Calculations on a Zn atom (bonded to 4 O; 2.88 Å from the defect) at interstitial H (charge -1; as H on metal; nearest metals Zn at 1.7 Å, In at 2.1 Å, Zn at 2.9 Å, In at 2.9 Å and Ga at 3.3 Å) in a-InGaZnO₄ at a low density of 4.75 g/cm³ with HSE06 on r²SCAN geometries (remark: such values missed their lab check; a learned potential made the glass; usually not the lowest form at this charge) yield a quadrupole coupling C_Q of ⁶⁷Zn of 30.3 MHz.
With r²SCAN+rVV10, we obtain for the band of the O-H stretch of OH bonded to Si (3 modes per cell) at the reacting site before the step O-H* + SiMe3Cl → O-SiMe2Cl* + CH4 on α-cristobalite SiO2(101) with 4.9 single silanols per nm² (1.6 nm² cell) a mean length of the stretching bonds of 0.964 Å and a Cartesian force constant between the bond's two atoms (along the bond) of 48.9 eV/Å².